{"compound": "clean ruthenium (0001) surface", "system": "bis(cyclopentadienyl)cobalt adsorbed on a full inhibitor layer of aniline (bound by aniline → C6H6N* + ½ H2; 1.9 per nm²), less one molecule per cell,, 1.57 nm² surface unit cell", "method": "rev-vdW-DF2//r²SCAN+rVV10", "remark": "not checked against measurements", "molecular adsorption energy (negative if bound) [eV]": -1.31}
{"compound": "amorphous SiO2 film surface with an areal OH density of 4.1/nm²", "system": "Co(CO)3(NO) adsorbed on a full inhibitor layer of (dimethylamino)trimethylsilane (bound by SiMe3(NMe2) + H* → SiC3H9* + C2H7N; 2.8 per nm²), 1.45 nm² surface unit cell", "method": "ωB97M-V//r²SCAN+rVV10", "remark": "not checked against measurements; its electronic state is in doubt; one patch of a glass that a learned potential made; the slab has a lower form", "molecular adsorption energy (negative if bound) [eV]": -0.53}
{"compound": "O-terminated TiN(111) (a complete O layer on the sites of the next N layer, H on a third of the O) carrying the product of O-H* + MoF6 → O-MoF5* + HF", "system": "H2 adsorbed, 0.93 nm² surface unit cell", "method": "rev-vdW-DF2//r²SCAN+rVV10", "remark": "not checked against measurements", "molecular adsorption energy (negative if bound) [eV]": -0.11}
{"compound": "amorphous HfO2 film surface with an areal OH density of 6.7/nm²", "system": "SiH3Cl adsorbed, 1.19 nm² surface unit cell", "method": "r²SCAN+rVV10", "remark": "not checked against measurements; one patch of a glass that a learned potential made", "molecular adsorption energy (negative if bound) [eV]": -0.68}
{"compound": "clean copper (111) surface", "system": "(cyclopentadienyl)trimethoxohafnium adsorbed on a full inhibitor layer of acetic acid (bound by AcOH → C2H3O2* + ½ H2; 6.7 per nm²), less one molecule per cell,, 1.48 nm² surface unit cell", "method": "optB88-vdW//r²SCAN+rVV10", "remark": "not checked against measurements", "molecular adsorption energy (negative if bound) [eV]": -0.94}
{"compound": "bare W(110)", "system": "H2O adsorbed on a full inhibitor layer of N,N-dimethylaniline (bound by PhNMe2 → C8H10N* + ½ H2; 2.0 per nm²), 1.48 nm² cell", "method": "RPBE//r²SCAN+rVV10", "remark": "r2SCAN+rVV10 missed its lab check on layers' densities and losses", "molecular adsorption energy (negative if bound) [eV]": 0.02}